DFT results

LaPd2Sn2(010) surface (space group C2/m), film thickness 13.6 Å by DFT (PBEsol) -> work function Φ 4.06 eV
SrAu3(10-10) surface (space group R-3m), film thickness 12.1 Å by DFT (PBEsol) -> work function Φ 3.84 eV
Rb2MnI6(111) surface (space group Fm-3m), film thickness 12.8 Å by DFT (r2SCAN) (remark: doubtful) -> work function Φ 5.70 eV
NbSiSe (space group P4/nmm), sheet, 3 layers by DFT (r2SCAN) -> work function Φ 4.61 eV
Sr2Pt3Zn6, (10-10) surface slab, around 13 Å in thickness, indices relative to the ordered structure's axes, outermost Pt exchanged for Pd by hybrid DFT (HSE06) -> work function Φ 3.06 eV
TiRuRhZn, (110) surface slab, ~9 Å thick, outermost Rh replaced by Co by hybrid DFT (HSE06) -> work function Φ 4.47 eV
WRhPt(110) surface (space group I4mm), film thickness 7.8 Å by DFT (r2SCAN) -> work function Φ 4.98 eV
Sc3AsS2(10-10) surface (space group P-3m1), film thickness 12.9 Å by DFT-LDA -> work function Φ 3.78 eV